Calculated properties

Compound & Symmetry & Theory & Mass density [g/cc] & Formation energy ΔE_cp relative to the most competing phases [meV/atom] & Energy of cohesion [eV atom⁻¹] \\
\hline
monoclinic InSbSe & Pm, No. 6 & r²SCAN+rVV10 & 5.23 & 29 & 3.12 \\